Q: What does r2SCAN give for Ca1 In2 Si2 (P4mm) (biaxial ε∥ = +1%, (001) plane)?
A: The E_strain is 1.735 meV per atom and the half-trace of the in-plane stress tensor (compression negative) is 0.987 GPa.

Q: What does PET-MAD-S 1.6 (machine-learned potential) give for Ca1 Mo1 O8 Sr1 W1 (I-4) (biaxially strained by +3% in the (001) plane, cell otherwise fixed)?
A: The E_strain is 13.94 meV per atom and the half-trace of the in-plane stress tensor (compression negative) is 4.912 GPa.

Q: What does r2SCAN+rVV10 give for Ba1 O6 Pb1 Sn2 (P4/mmm) (uniaxial strain ∥ [110]: +1.6%)?
A: The E_strain is 2.574 meV per atom and the uniaxial stress (tension positive) is 3.951 GPa.

Task: estimate the MACE-MPA-0 (machine-learned potential) result for Al1 Ga1 N3 Sc1 (I4mm) (uniaxial strain ∥ [110]: -1.5%).
Answer: E_strain 1.521 meV per atom and uniaxial stress (tension positive) -3.222 GPa